First-principles data

HfO2 [Pca2_1, No. 29], Hf monovacancy, charge -1, spin 1/2, about C1 symmetry, nucleus: Hf with 7 O at 2.02 to 2.40 Å, 2.4 Å from the atom with the most spin / DFT-HSE06 (remark: the state is in doubt; the electron may be partly the host's own; the isotropic part lacks core polarization) / isotropic ¹⁷⁷Hf hyperfine coupling a -3.82 MHz / axial ¹⁷⁷Hf hyperfine coupling b (A∥ = a + 2b) 1.19 MHz